Relaxed structures from a DFT study of an As vacancy near the interface of pseudomorphic Al0.25Ga0.75As on GaAs(001)

They can include metastable forms and reference structures, such as a clean host or a free molecule. Learned potentials proposed many of the starting structures, and made any amorphous part.

A periodic cell (Al12As95Ga84, charge +1), relaxed in r2SCAN:
191
Lattice="11.3359 0 0 0 11.3359 0 0 0 34.0223" pbc="T T T"
As 1.437 1.418 0.684
As 7.099 1.419 0.693
As 4.272 4.259 0.692
As 9.939 4.261 0.69
As 1.43 7.087 0.694
As 7.1 7.087 0.688
As 4.272 9.928 0.69
As 9.939 9.926 0.691
Ga 2.848 0.003 2.115
Ga 8.515 0.003 2.116
Ga 0.016 2.837 2.111
Ga 5.681 2.837 2.117
Ga 2.847 5.671 2.116
Ga 8.515 5.672 2.115
Ga 0.012 8.505 2.117
Ga 5.682 8.505 2.114
As 4.26 1.422 3.532
As 9.93 1.423 3.528
As 1.425 4.256 3.53
As 7.093 4.258 3.531
As 4.261 7.09 3.53
As 9.927 7.09 3.532
As 1.425 9.925 3.531
As 7.093 9.925 3.531
Ga 8.507 2.837 4.949
Ga 0.005 0.004 4.95
Ga 5.672 0.003 4.951
Ga 2.838 2.837 4.95
Ga 0.004 5.671 4.951
Ga 5.672 5.672 4.951
Ga 2.839 8.506 4.95
Ga 8.506 8.506 4.95
As 1.417 1.423 6.368
As 7.085 1.423 6.368
As 4.25 4.257 6.368
As 9.919 4.257 6.368
As 1.417 7.091 6.368
As 7.085 7.091 6.368
As 4.251 9.925 6.369
As 9.919 9.925 6.367
Ga 2.829 0.005 7.786
Ga 8.498 0.004 7.786
Ga 5.662 2.838 7.787
Ga 11.332 2.838 7.786
Ga 2.829 5.672 7.786
Ga 8.497 5.672 7.786
Ga 5.664 8.506 7.786
Ga 11.331 8.507 7.786
As 4.24 1.424 9.208
As 9.911 1.424 9.205
As 1.407 4.257 9.207
As 7.075 4.258 9.205
As 4.242 7.091 9.205
As 9.909 7.092 9.206
As 1.408 9.927 9.206
As 7.076 9.925 9.206
Ga 5.654 0.004 10.621
Ga 11.323 0.005 10.622
Ga 2.818 2.839 10.626
Ga 8.489 2.839 10.619
Ga 5.654 5.673 10.622
Ga 11.322 5.673 10.621
Ga 2.821 8.507 10.62
Ga 8.488 8.506 10.623
As 7.068 1.424 12.04
As 4.233 4.26 12.044
As 9.899 4.259 12.042
As 1.4 7.093 12.04
As 7.066 7.092 12.046
As 4.234 9.925 12.043
As 9.901 9.927 12.043
As 1.395 1.424 12.051
Ga 2.814 0.003 13.458
Ga 8.479 0.007 13.456
Ga 5.648 2.838 13.454
Ga 11.305 2.842 13.463
Ga 2.812 5.677 13.457
Ga 8.479 5.67 13.459
Ga 5.643 8.506 13.461
Ga 11.316 8.507 13.453
As 4.229 1.424 14.877
As 9.876 1.431 14.89
As 1.392 4.26 14.878
As 7.056 4.256 14.883
As 4.221 7.093 14.887
As 9.896 7.093 14.875
As 1.393 9.922 14.881
As 7.059 9.929 14.879
Ga 5.639 0.006 16.293
Ga 11.31 0.013 16.279
Ga 2.81 2.842 16.287
Ga 8.448 2.838 16.316
Ga 5.635 5.668 16.295
Ga 11.305 5.674 16.288
Ga 2.803 8.508 16.306
Ga 8.472 8.504 16.284
As 1.393 1.422 17.703
As 4.217 4.251 17.724
As 9.887 4.259 17.712
As 1.39 7.074 17.728
As 7.051 7.09 17.707
As 4.222 9.937 17.723
As 9.889 9.937 17.697
As 7.003 1.434 17.755
Ga 2.83 0.049 19.134
Ga 0.002 2.863 19.105
Ga 8.459 5.669 19.116
Ga 5.637 8.508 19.119
Ga 11.289 8.505 19.1
Ga 8.451 11.333 19.104
Ga 5.554 2.833 19.21
Ga 2.808 5.647 19.153
As 9.878 1.465 20.515
As 4.228 7.087 20.549
As 9.87 7.112 20.525
As 1.435 9.912 20.531
As 7.038 9.941 20.546
As 1.382 4.232 20.589
As 7.051 4.249 20.551
As 4.071 1.468 20.701
Al 11.115 11.154 21.742
Al 5.633 0.051 21.946
Al 11.289 5.694 21.915
Ga 8.447 8.501 21.944
Ga 8.478 2.863 21.98
Al 5.617 5.641 21.959
Ga 2.803 8.466 21.98
Ga 2.483 2.76 22.283
As 4.272 9.898 23.345
As 7.085 1.413 23.375
As 4.195 4.216 23.379
As 9.966 4.236 23.352
As 1.413 7.041 23.375
As 7.08 7.046 23.366
As 9.901 9.902 23.396
Ga 0.339 2.768 24.445
Ga 8.541 0.049 24.809
Ga 5.687 2.86 24.765
Ga 8.541 5.646 24.791
Ga 2.879 5.675 24.825
Ga 0.021 8.467 24.769
Ga 5.721 8.492 24.811
Ga 3.07 11.134 25.018
As 10.1 1.476 26.045
As 4.296 1.46 26.237
As 1.444 4.215 26.154
As 7.116 4.245 26.199
As 4.29 7.1 26.22
As 9.935 7.085 26.203
As 1.405 9.893 26.22
As 7.131 9.934 26.203
Ga 8.614 2.833 27.545
Al 0.013 0.043 27.598
Ga 2.832 2.857 27.65
Al 0.025 5.641 27.583
Al 5.707 5.667 27.626
Ga 8.53 8.507 27.639
Al 5.721 11.332 27.64
Ga 2.879 8.488 27.662
As 1.437 1.413 29.044
As 7.165 1.431 28.994
As 4.286 4.258 29.037
As 9.959 4.253 29.025
As 1.432 7.061 29.022
As 7.111 7.085 29.041
As 4.286 9.934 29.048
As 9.958 9.939 29.021
Ga 5.722 2.835 30.438
Ga 0.028 8.505 30.447
Ga 2.86 0.007 30.472
Ga 8.535 0.004 30.456
Ga 0.024 2.836 30.465
Ga 2.862 5.668 30.465
Ga 8.532 5.666 30.456
Ga 5.697 8.502 30.471
As 4.291 1.427 31.863
As 9.941 1.422 31.879
As 1.441 4.253 31.877
As 7.114 4.253 31.872
As 4.271 7.09 31.879
As 9.945 7.091 31.867
As 1.441 9.916 31.873
As 7.114 9.926 31.873
Al 0.021 0 33.293
Al 5.692 0.004 33.293
Ga 2.865 2.837 33.298
Ga 8.523 2.836 33.306
Al 0.021 5.673 33.293
Al 5.69 5.668 33.292
Ga 2.853 8.504 33.307
Ga 8.525 8.504 33.3

A periodic cell (Al12As95Ga84, charge +2, net moment 1 μB), relaxed in r2SCAN:
191
Lattice="11.3359 0 0 0 11.3359 0 0 0 34.0223" pbc="T T T"
As 1.409 1.41 0.706
As 7.078 1.411 0.708
As 4.25 4.251 0.707
As 9.918 4.251 0.707
As 1.41 7.078 0.708
As 7.077 7.078 0.706
As 4.25 9.918 0.707
As 9.918 9.919 0.707
Ga 5.665 2.832 2.131
Ga 11.333 2.831 2.13
Ga 2.831 5.665 2.131
Ga 8.499 5.666 2.131
Ga 5.665 8.499 2.131
Ga 11.333 8.5 2.131
Ga 2.83 11.334 2.13
Ga 8.499 11.334 2.131
As 4.248 1.414 3.539
As 9.917 1.414 3.54
As 1.413 4.249 3.539
As 7.081 4.25 3.54
As 4.249 7.082 3.54
As 9.917 7.082 3.54
As 1.413 9.918 3.54
As 7.082 9.918 3.54
Ga 5.666 -0.001 4.956
Ga 11.334 -0.001 4.956
Ga 2.832 2.833 4.955
Ga 8.5 2.833 4.955
Ga 5.666 5.667 4.956
Ga 11.334 5.667 4.956
Ga 2.832 8.501 4.955
Ga 8.5 8.501 4.955
As 1.416 1.417 6.368
As 7.084 1.417 6.369
As 4.249 4.25 6.368
As 9.918 4.25 6.369
As 1.416 7.084 6.369
As 7.084 7.085 6.368
As 4.249 9.918 6.369
As 9.918 9.918 6.369
Ga 2.833 0.001 7.78
Ga 8.502 0.001 7.781
Ga 0 2.834 7.78
Ga 5.668 2.835 7.781
Ga 2.834 5.669 7.781
Ga 8.502 5.669 7.78
Ga 0 8.503 7.781
Ga 5.668 8.502 7.78
As 4.25 1.418 9.197
As 9.92 1.418 9.198
As 1.417 4.251 9.197
As 7.085 4.252 9.198
As 4.251 7.086 9.198
As 9.919 7.086 9.198
As 1.417 9.921 9.198
As 7.085 9.919 9.198
Ga 0.001 0.002 10.607
Ga 5.669 0.002 10.605
Ga 2.836 2.837 10.607
Ga 8.503 2.836 10.605
Ga 0.001 5.67 10.605
Ga 5.67 5.67 10.607
Ga 2.835 8.504 10.605
Ga 8.503 8.504 10.606
As 1.419 1.42 12.029
As 7.086 1.419 12.025
As 4.253 4.254 12.028
As 9.92 4.254 12.027
As 1.418 7.087 12.025
As 7.086 7.087 12.029
As 4.253 9.921 12.027
As 9.92 9.921 12.028
Ga 2.838 0.003 13.432
Ga 8.501 0.003 13.431
Ga 0.002 2.839 13.432
Ga 5.673 2.838 13.43
Ga 2.837 5.674 13.43
Ga 8.505 5.672 13.433
Ga 0.002 8.502 13.431
Ga 5.671 8.506 13.433
As 4.258 1.42 14.856
As 9.918 1.421 14.854
As 1.419 4.259 14.856
As 7.089 4.254 14.857
As 4.253 7.09 14.857
As 9.921 7.09 14.86
As 1.42 9.919 14.854
As 7.089 9.922 14.86
Ga 2.842 2.843 16.25
Ga 11.332 11.332 16.248
Ga 5.673 0.004 16.261
Ga 8.508 2.841 16.26
Ga 0.003 5.674 16.261
Ga 5.676 5.677 16.256
Ga 2.84 8.509 16.26
Ga 8.503 8.504 16.265
As 1.417 1.418 17.663
As 7.098 1.417 17.692
As 4.257 4.258 17.682
As 9.922 4.26 17.69
As 1.416 7.099 17.692
As 7.087 7.088 17.692
As 4.259 9.923 17.69
As 9.924 9.925 17.691
Ga 2.819 0.004 19.062
Ga 0.003 2.82 19.062
Ga 5.694 2.857 19.076
Ga 2.856 5.695 19.076
Ga 8.505 5.675 19.097
Ga 5.674 8.506 19.097
Ga 11.326 8.508 19.102
Ga 8.507 11.327 19.103
As 4.269 1.387 20.5
As 9.931 1.444 20.539
As 1.386 4.27 20.5
As 7.091 4.257 20.531
As 4.257 7.092 20.531
As 9.921 7.088 20.534
As 1.443 9.932 20.539
As 7.087 9.922 20.534
Ga 3.068 3.068 21.709
Ga 8.484 2.832 21.949
Al 5.686 5.687 21.937
Ga 2.831 8.485 21.949
Ga 8.502 8.503 21.939
Al 11.242 11.243 21.877
Al 5.689 0.005 21.953
Al 0.005 5.69 21.953
As 9.913 4.256 23.346
As 4.255 9.914 23.347
As 7.087 1.412 23.373
As 4.273 4.274 23.404
As 1.411 7.088 23.373
As 7.09 7.091 23.373
As 9.916 9.917 23.403
Ga 5.69 2.82 24.799
Ga 2.819 5.691 24.799
Ga 8.491 5.672 24.814
Ga 5.671 8.492 24.814
Ga 11.325 8.476 24.803
Ga 8.475 11.326 24.803
Ga 11.182 2.944 24.933
Ga 2.942 11.183 24.933
As 4.236 1.441 26.215
As 9.893 1.381 26.237
As 1.44 4.237 26.215
As 7.081 4.246 26.219
As 4.245 7.082 26.219
As 9.909 7.079 26.224
As 1.38 9.894 26.237
As 7.078 9.91 26.224
Al 5.663 5.664 27.644
Al 11.322 5.66 27.642
Al 5.659 11.323 27.642
Ga 2.823 2.824 27.688
Ga 8.482 2.843 27.674
Ga 2.842 8.483 27.674
Ga 8.494 8.495 27.664
Al 11.334 11.334 27.672
As 1.406 1.407 29.075
As 7.067 1.405 29.057
As 9.919 4.25 29.06
As 4.252 4.253 29.06
As 1.404 7.068 29.057
As 7.074 7.074 29.057
As 4.249 9.92 29.06
As 9.914 9.915 29.062
Ga 5.661 2.831 30.494
Ga 11.326 2.832 30.5
Ga 2.83 5.662 30.494
Ga 8.494 5.666 30.491
Ga 5.665 8.495 30.491
Ga 11.328 8.494 30.492
Ga 2.831 11.327 30.5
Ga 8.493 11.329 30.492
As 4.245 1.413 31.899
As 9.908 1.414 31.897
As 1.413 4.246 31.899
As 7.082 4.245 31.896
As 4.244 7.083 31.896
As 9.911 7.08 31.898
As 1.413 9.909 31.897
As 7.08 9.912 31.898
Ga 2.83 2.831 33.33
Ga 8.496 2.831 33.331
Al 5.664 5.665 33.315
Al 11.331 5.666 33.318
Ga 2.83 8.497 33.331
Ga 8.498 8.498 33.329
Al 5.665 11.332 33.318
Al 11.33 11.331 33.315

A periodic cell (Al12As95Ga84, charge +3), relaxed in r2SCAN:
191
Lattice="11.3359 0 0 0 11.3359 0 0 0 34.0223" pbc="T T T"
As 1.413 1.414 0.719
As 7.081 1.414 0.719
As 4.254 4.255 0.717
As 9.921 4.255 0.718
As 1.413 7.082 0.719
As 7.081 7.082 0.719
As 4.254 9.922 0.718
As 9.922 9.922 0.717
Ga 2.834 0 2.143
Ga 8.502 0 2.142
Ga -0.001 2.835 2.143
Ga 5.667 2.834 2.143
Ga 2.833 5.668 2.143
Ga 8.501 5.669 2.143
Ga -0.001 8.503 2.142
Ga 5.668 8.502 2.143
As 4.251 1.417 3.546
As 9.919 1.417 3.545
As 1.416 4.252 3.546
As 7.083 4.252 3.545
As 4.251 7.084 3.545
As 9.919 7.085 3.546
As 1.416 9.92 3.545
As 7.084 9.92 3.546
Ga 0 0.001 4.96
Ga 5.668 0 4.96
Ga 2.833 2.834 4.959
Ga 8.501 2.835 4.959
Ga 0 5.669 4.96
Ga 5.668 5.668 4.96
Ga 2.834 8.502 4.959
Ga 8.502 8.502 4.959
As 1.417 1.417 6.368
As 7.085 1.417 6.369
As 4.25 4.251 6.369
As 9.918 4.251 6.368
As 1.417 7.085 6.369
As 7.085 7.085 6.368
As 4.25 9.919 6.368
As 9.918 9.919 6.368
Ga 2.833 0.001 7.777
Ga 8.502 0 7.777
Ga 0 2.834 7.777
Ga 5.668 2.835 7.777
Ga 2.834 5.669 7.777
Ga 8.502 5.668 7.777
Ga -0.001 8.502 7.777
Ga 5.668 8.502 7.777
As 4.25 1.418 9.192
As 9.919 1.417 9.192
As 1.417 4.251 9.192
As 7.085 4.252 9.192
As 4.251 7.086 9.192
As 9.918 7.085 9.192
As 1.417 9.92 9.192
As 7.084 9.919 9.192
Ga 5.667 0.001 10.594
Ga 11.334 -0.001 10.594
Ga 2.835 2.836 10.595
Ga 8.502 2.835 10.594
Ga 0 5.668 10.594
Ga 5.668 5.669 10.595
Ga 2.834 8.503 10.594
Ga 8.501 8.502 10.595
As 1.416 1.417 12.015
As 7.084 1.417 12.014
As 4.252 4.253 12.017
As 9.918 4.252 12.016
As 1.417 7.085 12.014
As 7.085 7.085 12.017
As 4.251 9.919 12.016
As 9.918 9.919 12.017
Ga 2.833 0.001 13.411
Ga 8.498 -0.001 13.412
Ga 0 2.834 13.411
Ga 5.672 2.836 13.412
Ga 2.835 5.673 13.412
Ga 8.502 5.669 13.414
Ga 5.668 8.503 13.414
Ga 11.334 8.499 13.412
As 4.254 1.418 14.836
As 9.915 1.418 14.836
As 1.417 4.255 14.836
As 7.086 4.253 14.843
As 4.252 7.087 14.843
As 9.916 7.087 14.843
As 1.417 9.916 14.836
As 7.086 9.917 14.843
Ga 2.844 2.845 16.224
Ga 8.508 2.84 16.234
Ga 5.675 5.675 16.237
Ga 11.332 5.664 16.23
Ga 2.839 8.509 16.234
Ga 8.496 8.497 16.243
Ga 5.663 11.333 16.23
Ga 11.324 11.325 16.221
As 1.414 1.415 17.634
As 7.084 1.416 17.658
As 4.256 4.257 17.668
As 9.917 4.258 17.673
As 1.415 7.085 17.658
As 7.083 7.084 17.681
As 4.257 9.918 17.673
As 9.918 9.918 17.673
Ga 2.819 0.013 19.022
Ga 0.012 2.82 19.022
Ga 5.698 2.856 19.05
Ga 2.855 5.699 19.05
Ga 8.501 5.67 19.078
Ga 5.669 8.502 19.078
Ga 11.32 8.477 19.057
Ga 8.476 11.321 19.057
As 4.269 1.382 20.484
As 9.899 1.462 20.494
As 1.381 4.27 20.484
As 7.089 4.255 20.523
As 4.254 7.09 20.523
As 9.917 7.081 20.523
As 1.461 9.9 20.494
As 7.08 9.918 20.523
Ga 3.13 3.131 21.639
Al 11.029 11.031 21.63
Al 5.69 0.007 21.941
Ga 8.464 2.826 21.949
Al 0.007 5.691 21.941
Al 5.685 5.686 21.927
Ga 2.825 8.466 21.949
Ga 8.484 8.485 21.928
As 9.895 4.272 23.339
As 4.271 9.896 23.34
As 7.078 1.411 23.371
As 4.275 4.276 23.409
As 1.41 7.079 23.371
As 7.084 7.085 23.372
As 9.901 9.902 23.413
Ga 8.461 0.001 24.801
Ga 5.704 2.828 24.801
Ga 2.827 5.705 24.801
Ga 8.48 5.691 24.825
Ga 0 8.462 24.801
Ga 5.69 8.481 24.825
Ga 11.035 3.126 25.109
Ga 3.125 11.036 25.11
As 7.083 4.251 26.231
As 4.25 7.084 26.231
As 9.913 7.088 26.234
As 7.087 9.914 26.234
As 9.885 1.376 26.255
As 4.267 1.462 26.254
As 1.461 4.268 26.254
As 1.375 9.886 26.255
Al 0.009 0.01 27.702
Ga 2.821 2.822 27.737
Ga 8.474 2.851 27.708
Al 5.667 5.668 27.661
Al 11.326 5.689 27.681
Ga 2.85 8.475 27.708
Ga 8.501 8.501 27.683
Al 5.688 11.327 27.681
As 1.408 1.409 29.106
As 7.078 1.412 29.091
As 4.259 4.26 29.078
As 9.924 4.259 29.076
As 1.411 7.079 29.091
As 7.078 7.079 29.068
As 4.258 9.924 29.076
As 9.921 9.922 29.074
Ga 5.664 2.838 30.523
Ga 11.325 2.842 30.527
Ga 2.838 5.665 30.523
Ga 8.496 5.673 30.511
Ga 5.672 8.497 30.511
Ga 11.33 8.507 30.52
Ga 2.842 11.326 30.527
Ga 8.506 11.331 30.52
As 4.25 1.417 31.916
As 9.914 1.42 31.917
As 1.417 4.251 31.916
As 7.087 4.252 31.912
As 4.251 7.088 31.912
As 9.914 7.086 31.911
As 1.419 9.915 31.917
As 7.086 9.915 31.911
Al 0 0.001 33.335
Al 5.668 5.669 33.334
Al 11.333 5.671 33.335
Ga 8.501 8.502 33.348
Al 5.67 11.334 33.335
Ga 2.833 2.834 33.35
Ga 8.498 2.836 33.351
Ga 2.835 8.499 33.351

A periodic cell (Al12As95Ga84, charge -1), relaxed in r2SCAN:
191
Lattice="11.3359 0 0 0 11.3359 0 0 0 34.0223" pbc="T T T"
As 1.409 1.41 0.692
As 7.079 1.412 0.694
As 4.248 4.249 0.69
As 9.919 4.248 0.7
As 1.411 7.08 0.694
As 7.078 7.079 0.695
As 4.247 9.92 0.7
As 9.918 9.919 0.69
Ga 2.829 0 2.115
Ga -0.001 2.829 2.115
Ga 5.665 2.833 2.11
Ga 2.832 5.666 2.11
Ga 8.499 5.666 2.114
Ga 5.665 8.5 2.114
Ga 11.333 8.501 2.11
Ga 8.5 11.334 2.11
As 4.249 1.417 3.533
As 9.917 1.414 3.534
As 1.416 4.25 3.533
As 7.081 4.25 3.532
As 4.249 7.082 3.532
As 9.918 7.085 3.532
As 1.413 9.918 3.534
As 7.084 9.918 3.532
Ga 5.668 0.001 4.949
Ga 8.501 2.834 4.949
Ga 0 5.669 4.949
Ga 2.833 8.502 4.949
Ga 8.502 8.503 4.95
Ga 11.335 -0.001 4.952
Ga 2.834 2.835 4.951
Ga 5.667 5.668 4.951
As 1.417 1.418 6.368
As 7.085 1.418 6.369
As 4.251 4.252 6.37
As 9.918 4.252 6.366
As 1.417 7.086 6.369
As 7.085 7.086 6.368
As 4.251 9.919 6.366
As 9.919 9.919 6.371
Ga 2.836 0.002 7.786
Ga 8.504 0.003 7.789
Ga 0.001 2.837 7.786
Ga 5.67 2.836 7.789
Ga 2.835 5.671 7.789
Ga 8.504 5.67 7.787
Ga 0.002 8.504 7.789
Ga 5.669 8.504 7.787
As 4.253 1.418 9.204
As 9.922 1.422 9.205
As 1.417 4.253 9.204
As 7.088 4.254 9.205
As 4.253 7.089 9.205
As 9.921 7.087 9.204
As 1.421 9.923 9.205
As 7.086 9.922 9.204
Ga 0.007 0.008 10.626
Ga 5.671 0.004 10.627
Ga 2.835 2.836 10.623
Ga 8.506 2.839 10.628
Ga 0.003 5.672 10.627
Ga 5.671 5.672 10.626
Ga 2.838 8.507 10.628
Ga 8.505 8.506 10.625
As 1.423 1.424 12.047
As 7.089 1.421 12.04
As 4.251 4.252 12.035
As 9.924 4.256 12.044
As 1.42 7.09 12.04
As 7.089 7.09 12.041
As 4.255 9.925 12.044
As 9.925 9.926 12.035
Ga 2.842 0.007 13.472
Ga 8.512 0.007 13.46
Ga 0.007 2.843 13.472
Ga 5.668 2.838 13.46
Ga 2.838 5.669 13.46
Ga 8.507 5.675 13.465
Ga 0.006 8.513 13.46
Ga 5.674 8.508 13.465
As 4.262 1.424 14.886
As 9.924 1.422 14.879
As 1.424 4.263 14.886
As 7.082 4.257 14.869
As 4.256 7.083 14.869
As 9.924 7.101 14.873
As 1.421 9.925 14.879
As 7.101 9.925 14.873
Ga 0.009 0.01 16.309
Ga 5.696 0.007 16.302
Ga 2.84 2.841 16.312
Ga 8.495 2.841 16.292
Ga 0.007 5.696 16.302
Ga 5.672 5.673 16.301
Ga 2.84 8.496 16.292
Ga 8.51 8.511 16.309
As 1.423 1.424 17.716
As 7.104 1.424 17.728
As 4.264 4.265 17.721
As 9.894 4.288 17.681
As 1.423 7.105 17.728
As 7.089 7.09 17.717
As 4.287 9.895 17.681
As 9.925 9.926 17.725
Ga 11.309 2.889 19.088
Ga 2.888 11.31 19.088
Ga 8.524 0.006 19.168
Ga 5.677 2.843 19.151
Ga 2.842 5.678 19.151
Ga 8.496 5.685 19.157
Ga 0.005 8.525 19.168
Ga 5.684 8.497 19.157
As 4.248 1.407 20.513
As 9.958 1.456 20.542
As 1.406 4.249 20.513
As 1.455 9.959 20.542
As 7.096 4.253 20.579
As 4.252 7.097 20.58
As 9.931 7.087 20.578
As 7.086 9.932 20.578
Ga 2.362 2.363 21.85
Al 0.383 0.384 21.921
Al 5.619 0.007 21.976
Ga 8.545 2.841 21.997
Al 0.006 5.62 21.976
Al 5.592 5.593 21.998
Ga 2.84 8.546 21.997
Ga 8.573 8.574 21.989
As 4.054 4.055 23.252
As 10.105 10.106 23.289
As 7.078 1.414 23.37
As 10.09 4.085 23.447
As 1.413 7.079 23.37
As 7.085 7.086 23.359
As 4.084 10.091 23.447
Ga 5.594 2.84 24.733
Ga 2.839 5.595 24.733
Ga 8.552 0.003 24.752
Ga 2.436 0.346 24.844
Ga 0.346 2.436 24.844
Ga 8.555 5.608 24.766
Ga 0.002 8.553 24.752
Ga 5.607 8.556 24.766
As 4.215 1.433 26.209
As 9.918 1.39 26.242
As 1.431 4.215 26.209
As 7.062 4.236 26.164
As 4.235 7.063 26.164
As 9.924 7.096 26.168
As 1.389 9.919 26.242
As 7.095 9.925 26.168
Ga 8.483 2.836 27.601
Al 5.67 5.67 27.587
Al 11.326 5.654 27.58
Ga 2.835 8.484 27.601
Ga 8.49 8.491 27.597
Al 5.653 11.327 27.58
Ga 2.865 2.866 27.657
Al 11.293 11.294 27.663
As 1.41 1.411 29.034
As 7.064 1.405 29.025
As 9.91 4.254 29.023
As 1.404 7.065 29.025
As 7.076 7.076 29.029
As 4.253 9.91 29.023
As 4.276 4.277 29.063
As 9.887 9.888 29.072
Ga 11.33 2.829 30.442
Ga 8.497 5.663 30.447
Ga 5.662 8.498 30.447
Ga 2.828 11.33 30.442
Ga 5.672 2.829 30.458
Ga 2.828 5.672 30.458
Ga 11.33 8.479 30.458
Ga 8.478 11.331 30.458
As 4.245 1.41 31.876
As 9.909 1.415 31.873
As 1.409 4.246 31.876
As 7.087 4.247 31.883
As 4.246 7.088 31.883
As 9.911 7.071 31.887
As 1.414 9.91 31.873
As 7.07 9.912 31.887
Ga 2.827 2.828 33.291
Ga 8.502 2.831 33.298
Al 5.664 5.665 33.288
Al 11.332 5.659 33.295
Ga 2.83 8.503 33.298
Ga 8.497 8.498 33.296
Al 5.658 11.333 33.295
Al 11.332 11.333 33.282

A periodic cell (Al12As95Ga84, charge -2, net moment 1 μB), relaxed in r2SCAN:
191
Lattice="11.3359 0 0 0 11.3359 0 0 0 34.0223" pbc="T T T"
As 1.438 1.434 0.693
As 7.102 1.43 0.689
As 4.272 4.269 0.69
As 9.941 4.27 0.69
As 1.433 7.099 0.689
As 7.102 7.099 0.691
As 4.273 9.938 0.69
As 9.94 9.937 0.689
Ga 2.849 0.011 2.108
Ga 8.515 0.009 2.107
Ga 0.014 2.845 2.108
Ga 5.681 2.843 2.107
Ga 2.846 5.678 2.107
Ga 8.515 5.678 2.108
Ga 0.013 8.511 2.107
Ga 5.681 8.512 2.108
As 4.263 1.425 3.53
As 9.93 1.425 3.528
As 1.428 4.26 3.53
As 7.095 4.259 3.529
As 4.262 7.092 3.529
As 9.93 7.093 3.529
As 1.428 9.927 3.528
As 7.096 9.927 3.529
Ga 0.005 0.002 4.948
Ga 5.673 0.001 4.948
Ga 2.839 2.836 4.948
Ga 8.506 2.835 4.947
Ga 0.004 5.67 4.948
Ga 5.672 5.669 4.949
Ga 2.838 8.503 4.947
Ga 8.507 8.503 4.947
As 1.42 1.417 6.366
As 7.087 1.416 6.366
As 4.253 4.25 6.367
As 9.921 4.251 6.365
As 1.419 7.084 6.366
As 7.088 7.085 6.365
As 4.254 9.918 6.365
As 9.921 9.918 6.365
Ga 5.663 2.826 7.79
Ga 11.332 2.828 7.788
Ga 2.829 5.66 7.79
Ga 8.498 5.661 7.789
Ga 5.664 8.495 7.789
Ga 11.332 8.495 7.788
Ga 2.831 11.329 7.788
Ga 8.498 11.329 7.788
As 4.245 1.407 9.204
As 9.912 1.409 9.201
As 1.41 4.242 9.204
As 7.079 4.242 9.202
As 4.245 7.076 9.202
As 9.913 7.076 9.203
As 1.412 9.909 9.201
As 7.08 9.91 9.203
Ga 2.82 2.816 10.631
Ga 8.49 2.819 10.63
Ga 5.655 5.651 10.628
Ga 11.323 5.654 10.632
Ga 2.822 8.487 10.63
Ga 8.491 8.487 10.63
Ga 5.657 11.32 10.632
Ga 11.324 11.321 10.625
As 1.399 1.396 12.04
As 7.072 1.401 12.041
As 4.236 4.233 12.037
As 9.903 4.234 12.041
As 1.405 7.069 12.041
As 7.07 7.067 12.037
As 4.237 9.9 12.041
As 9.908 9.905 12.037
Ga 5.645 2.81 13.471
Ga 11.314 2.809 13.472
Ga 2.814 5.641 13.471
Ga 8.477 5.644 13.472
Ga 5.647 8.473 13.471
Ga 11.32 8.485 13.47
Ga 2.813 11.311 13.472
Ga 8.488 11.316 13.47
As 4.222 1.395 14.875
As 9.894 1.397 14.886
As 1.399 4.218 14.875
As 7.054 4.229 14.88
As 4.233 7.05 14.88
As 9.898 7.063 14.869
As 1.401 9.89 14.886
As 7.067 9.895 14.868
Ga 2.809 2.806 16.33
Ga 8.458 2.806 16.32
Ga 5.626 5.622 16.332
Ga 11.306 5.633 16.296
Ga 2.81 8.454 16.32
Ga 8.477 8.473 16.302
Ga 5.637 11.302 16.296
Ga 11.331 11.327 16.315
As 1.399 1.394 17.737
As 7.009 1.4 17.711
As 9.885 4.229 17.704
As 1.404 7.005 17.712
As 7.058 7.053 17.711
As 4.234 9.88 17.704
As 9.899 9.895 17.693
As 4.216 4.212 17.754
Ga 8.461 5.629 19.148
Ga 11.321 8.447 19.091
Ga 5.633 8.456 19.148
Ga 8.451 11.317 19.091
Ga 2.891 0.012 19.167
Ga 5.554 2.735 19.232
Ga 0.016 2.886 19.167
Ga 2.739 5.549 19.233
As 9.859 1.414 20.461
As 9.899 7.064 20.529
As 1.419 9.856 20.461
As 7.068 9.895 20.529
As 7.031 4.221 20.558
As 4.224 7.028 20.559
As 4.07 1.468 20.703
As 1.47 4.066 20.704
Al 0.007 0.003 21.792
Al 5.633 0.032 21.892
Al 0.036 5.629 21.892
Ga 8.495 2.822 21.954
Al 5.573 5.569 22.041
Ga 2.826 8.493 21.955
Ga 8.5 8.495 21.959
Ga 1.376 1.374 23.291
As 4.078 4.075 23.255
As 9.926 4.281 23.35
As 7.066 7.063 23.344
As 4.284 9.924 23.35
As 9.952 9.948 23.316
As 7.064 1.42 23.363
As 1.424 7.061 23.363
Ga 8.543 0.04 24.739
Ga 5.645 2.941 24.712
Ga 2.945 5.642 24.712
Ga 0.043 8.54 24.74
Ga 2.939 0.121 24.751
Ga 0.123 2.936 24.752
Ga 8.518 5.697 24.779
Ga 5.7 8.515 24.778
As 4.343 1.472 26.23
As 9.986 1.47 26.151
As 1.476 4.339 26.229
As 7.114 4.271 26.197
As 4.274 7.111 26.197
As 9.956 7.126 26.185
As 1.474 9.983 26.15
As 7.129 9.952 26.184
Al 0.036 0.032 27.57
Al 5.725 0.031 27.613
Ga 2.869 2.865 27.601
Ga 8.55 2.86 27.585
Al 0.035 5.721 27.613
Al 5.7 5.697 27.597
Ga 2.863 8.547 27.585
Ga 8.535 8.532 27.601
As 1.443 1.44 29.024
As 7.137 1.444 29.04
As 4.287 4.284 29.037
As 9.957 4.285 29.027
As 1.448 7.134 29.04
As 7.113 7.11 29.031
As 4.288 9.953 29.028
As 9.961 9.957 29.022
Ga 2.862 0.028 30.437
Ga 8.544 0.025 30.447
Ga 0.031 2.859 30.437
Ga 5.702 2.86 30.44
Ga 2.863 5.699 30.44
Ga 8.53 5.691 30.441
Ga 0.029 8.54 30.446
Ga 5.694 8.527 30.441
As 4.279 1.441 31.872
As 9.953 1.443 31.88
As 1.445 4.276 31.872
As 7.113 4.274 31.877
As 4.278 7.11 31.878
As 9.945 7.111 31.872
As 1.446 9.95 31.88
As 7.114 9.942 31.872
Al 0.025 0.021 33.29
Al 5.69 0.017 33.281
Ga 2.857 2.853 33.285
Ga 8.525 2.851 33.289
Al 0.02 5.686 33.281
Al 5.689 5.685 33.285
Ga 2.855 8.522 33.289
Ga 8.522 8.518 33.287
